{"formula": "CoSi2(111) without adsorbates, its outer trilayer consisting of one Co plane between two Si planes", "case": "C atom (bonded to 2 F, and to Si and Co of the surface) of intact adsorbed CF2, surface coverage 0.91 nm⁻²", "xc": "RPBE ΔSCF on r²SCAN+rVV10 geometries", "remark": "not checked against measurements; at best metastable, as a reacted form is lower", "C 1s CLS relative to C coordinated to 2 F in an isolated CF2 molecule, with the pre-adsorption surface work function added [eV]": -6.27}